Computed values

- Si(111), with one H on each top Si atom, etch step (*Si)GeH2(OH) + H2O(g) → *SiH + GeH2(OH)2(g) (H2O breaking the last Ge-Si back bond), 1.15 nm² cell: HSE06-D3(BJ)//r2SCAN+rVV10 with a CCSD(T) cluster correction (remark: not checked against measurements; the reference surface relaxed to a lower form) reactant adsorption energy (negative if bound) -0.33 eV, energy of the separated products relative to the separated reactants 0.17 eV, energy of reaction from infinitely separated reactants to surface-bound products prior to desorption -0.04 eV, desorption energy E_des of the volatile product 0.21 eV